Ge_N-doped cubic BN (F-43m) at 3.12% N-site occupancy (2.7×10^21 cm^-3), periodic array of neutral dopants, at the undoped r2SCAN lattice, site symmetry 3m, no spin-orbit coupling; HSE06 on r2SCAN geometries (remark: not checked against measurements; another form is close in energy, and other methods may prefer it); Ge contribution to the conduction band minimum: 4.1 %; conduction band edge spin splitting (minority minus majority): 0.031 eV